Calculated properties

crystal, space group, functional, interband onset [eV], sunlight absorbed by an opaque piece [%], daylight through a 10 nm film [%], width of hyperbolic range [eV], mean interband ε2 from 800 to 2500 nm
TlAgO2, R-3m, DFT (r2SCAN), 2.00, 81, 75, 0.00, 0.40
ZnSiP, Cm, r2SCAN+rVV10, 1.69, 66, 51, 0.00, 0.77